DFT results

Formula & System & Functional & Remark & Result \\
\hline
aqueous oxidation of the Ge-Ge bond of GeH2(GeH3)-GeH3 (a cluster model of germanium) by H2O2 with HCl & one-step oxidation mechanism, with 3 additional explicit waters, etchant as a preformed complex at 1 M & ωB97M-V/SMD//B3LYP-D4 & this method missed its lab check; probably too high, as this functional overestimates saddles with a long O-O bond; ωB97M-V's barriers for Ge and SiGe are far above those from measured etch rates & Gibbs energy barrier at 25 °C (largest rise from the reactants or any minimum reached first) 155.0 kJ/mol; log10 of the Eyring rate per bond in s⁻¹ (25 °C, 1 mol/L of preassociated etchant) -14.4 \\
aqueous Ge(OH)2-Ge on an edge of a ten-atom cage cut from germanium and capped with H, as on a (100) face & unreacted, with the bond to be attacked shown as a dash & B3LYP-D4/C-PCM & - & Ge-Ge distance (bond to the leaving group) 2.446 Å \\
CH2C(C)CH2 adspecies on the Al termination of CuAl2(001) (theta phase) & - & rev-vdW-DF2 & the surface itself rearranges & net Bader charge on the adsorbate -2.85 e; work function change on adsorption (one adsorbate per 1.46 nm²) 0.02 eV; highest harmonic wavenumber of the adsorbate 3090 cm-1 \\
the gas-phase dissociative electron attachment e⁻ + CrOF3 → CrOF2 + F⁻ & - & CCSD(T)//ωB97X-D3(BJ) & not checked against measurements; some of this molecule's thresholds have a large triples correction & thermochemical threshold energy at 0 K 0.32 eV \\
clean C54-TiSi2(001) surface & tricarbonyl(trimethylenemethane)ruthenium adsorbed on a full inhibitor layer of butanal (bound by butanal → C4H7O* + H*; 3.8 per nm²), less one molecule per cell,, slab cell with a surface area of 1.57 nm² & transition-state theory on optB88-vdW//r²SCAN+rVV10 & not checked against measurements; the inhibitors move aside, over an unknown barrier; the slab has a lower form; with estimated vibrations & Arrhenius activation energy of molecular desorption (250 °C) 0.87 eV; log10 of the rate constant of molecular desorption in s⁻¹ (150 °C) 7.1; log10 of the rate constant of molecular desorption in s⁻¹ (250 °C) 9.1; log10 of the rate constant of molecular desorption in s⁻¹ (350 °C) 10.5 \\
clean (110) facet of W & reaction SiH2(NEt2)2 → SiH2(NEt2)* + NEt2* (SiH2(NEt2)2 = bis(diethylamino)silane), slab cell with a surface area of 1.13 nm² & r²SCAN+rVV10 & not checked against measurements & reaction energy (from the separated reactants to the adsorbed products) -3.79 eV \\
chlorinated α-Al2O3(0001), with 5.1 terminal Cl and 5.1 bridging OH per nm² & band of the antisymmetric Al-O stretch of OH bonded to three Al (mixed with the skeletal bend at OH bonded to three Al; motion of the slab's own bonds; 7 modes per cell), A_cell = 1.4 nm² & PBEsol & not checked against measurements & infrared intensity (per cell, field normal to the surface) 34 km/mol \\
nitrided SiO2 on Si(110) & Si dangling bond (backed by three Si, a centre of the Pb family) near the interface, 1.0 Å into the Si from interface 2 & r2SCAN & one site in one model; shallow levels aren't counted & stable charge with the Fermi level at the VBM of Si 0.00 e; stable charge with the Fermi level at the CBM of Si -1 e \\
the gas-phase dissociation SiMeI3 → SiI3 + CH3 & - & B2GP-PLYP-D3(BJ)//ωB97X-D3(BJ) & not checked against measurements & bond dissociation energy at 0 K 3.53 eV \\
N dangling bond (backed by two Si and one Ga) near the interface of Si3N4 on the polar faces of GaN & 1.1 Å into the amorphous Si3N4 from interface 1, the Ga face, (0001), of GaN against Si3N4, total charge 0, reaction: N• + H2 → N-H + H & HISS & one path at one site in one model; the released atom ends up bonded, not free; an end point may not be fully relaxed; the path dips below its end; the products have a lower arrangement; not checked against measurements & energy of the final state relative to the neutral dangling bond alone and H2 in the gas 0.78 eV \\
substrate-free HfO2 film with a thickness of 6 cation layers, cut parallel to the (101) plane of the polar Pca21 crystal & bulk polarization along c, pristine surfaces & r²SCAN+rVV10 & not checked against measurements; it may have no barrier to the lower form; only metastable & mean bond length of O bound to 2 cations (at the polarization's negative face) 1.98 Å; mean Bader charge of O bound to 2 cations (at the polarization's negative face) -1.24 e; mean bond length of O bound to 3 cations (at the polarization's negative face) 2.11 Å; mean Bader charge of O bound to 3 cations (at the polarization's negative face) -1.30 e \\
alpha-quartz silica & nitrogen-boron pair (N_O–B_Si), charge +1, spin 1/2, about C1 symmetry, nucleus: O with 1 B at 1.33 Å and 1 Si at 1.64 Å, 2.44 Å from the atom with the most spin & DD-PBE0 on HSE06 geometries & - & isotropic ¹⁷O hyperfine coupling a -4.91 MHz; axial ¹⁷O hyperfine coupling b (A∥ = a + 2b) -3.85 MHz; quadrupole coupling eQVzz/h of ¹⁷O -5.84 MHz; net spin on the atom (in its Voronoi cell) 0.019 electrons \\
zinc-blende silicon carbide & migration of the iron interstitial, path: the lowest for long-range travel, charge 0 & HSE06 & not checked against measurements & lowest principal value of the saddle's elastic dipole less the ground state's orientation average (positive if it expands the crystal) -6.8 eV; middle principal value of the saddle's elastic dipole less the ground state's orientation average (positive if it expands the crystal) 6.1 eV; highest principal value of the saddle's elastic dipole less the ground state's orientation average (positive if it expands the crystal) 22.7 eV \\
Sc-substituted wurtzite GaN (41.7% of all cation sites) with substitution limited to every second c-plane cation layer & fully relaxed Ga28Sc20N48 supercell & LDA & the same calculation in r2SCAN+rVV10 missed its lab check & optical permittivity perpendicular to c 6.43; optical permittivity along c 6.38 \\
gaseous Sb(NMe2) & name: (dimethylamido)antimony & r²SCAN-D4//ωB97X-D3(BJ) & the singlet is spin-contaminated, so the true gap may differ much; a ground state's spin is unsure & electronic energy of the singlet relative to the triplet 0.12 eV \\
the reaction CCN* → C2* + N* on Al-terminated Al3Ta(110) & - & optB88-vdW//rev-vdW-DF2 & not checked against measurements & reaction energy (each species adsorbed separately) 0.31 eV \\
Rh (single atom) / free-standing pristine 1L GaS & - & HSE06+rVV10 on r²SCAN+rVV10 geometries & not checked against measurements; may not be converged & barrier to pass through the sheet from its deepest site 2.72 eV \\
CoH(PF3)2/CoSi(100) with mixed Co/Si termination & - & RPBE//rev-vdW-DF2 & the same calculation in rev-vdW-DF2 missed its lab check & formation energy (against Co(s), HF(g), PH3(g) and H2(g)) -3.67 eV \\
Si2Cl6 adsorbed on Si-terminated TiSi(210) (axes b < c < a) & - & RPBE//rev-vdW-DF2 & the same calculation in rev-vdW-DF2 missed its lab check & adsorption energy (negative if bound) 0.55 eV; formation energy (against HCl(g), SiH4(g) and H2(g)) -3.46 eV \\
ionization of [Pd(OH)4(H2O)2] in water to its conjugate base [Pd(OH)5(H2O)]⁻ and H⁺ & - & LC-ωPBE-D3(BJ)/SMD//B3LYP-D4 with no outer waters and a literature proton hydration energy & the same calculation in ωB97M-V/SMD missed its lab check; the method's mean absolute error on like measurements is 4.1 log units & pKa at 25 °C 7.5 \\
Hf(OMe)4 adsorbed on bare Ru(0001) & coverage 0.99 per nm², intact & rev-vdW-DF2 & the same calculation in r2SCAN+rVV10 missed its lab check; counts from the monomer, though the vapour can be largely dimers & adsorption energy (negative if bound) -2.40 eV \\
hafnon (hafnium silicate) & tantalum-for-hafnium substitution (Ta_Hf) & DD-RSH-CAM & this method missed its lab check on levels & zero phonon line (hole capture at charge 0) 5.62 eV; relaxation energy (hole capture at charge 0) 0.98 eV; mean phonon energy (hole capture at charge 0) 98 meV; lower bound on the Huang Rhys factor (hole capture at charge 0) 10.0; classical barrier to nonradiative capture (hole capture at charge 0) 5.52 eV; emission peak if radiative (hole capture at charge 0) 4.64 eV \\
amorphous indium gallium zinc oxide with an atomic ratio of In:Ga:Zn = 10:1:1 & O atom (bonded to 4 In; 2.76 Å from the defect) at an O vacancy holding two H (charge +2; as one H on metal and a hydroxyl; the missing O was bonded to 4 In; nearest metals In at 2.1 Å, In at 2.2 Å, In at 2.3 Å, In at 2.3 Å and In at 3.4 Å) & r2SCAN & such values missed their lab check; a learned potential made the glass & quadrupole coupling C_Q of ¹⁷O -2.84 MHz; field-gradient asymmetry η 0.46 \\
gas-phase dissociative electron attachment e⁻ + InMeEt → InEt + CH3⁻ & - & CCSD(T)//ωB97X-D3(BJ) & not checked against measurements & thermochemical threshold energy at 0 K 1.03 eV \\